Calculated properties

Crystal	Symmetry	Case	Theory	Remark	Energy of substitution [eV]
Pd	-	point defect Fe_Pd, 1/27 substitution	optB88-vdW	doubtful: it includes the strain energy of another functional's geometry	0.97
cubic As4BGa3	P-43m	point defect C_As, 1/16 substitution	GGA-PBE	doubtful	2.00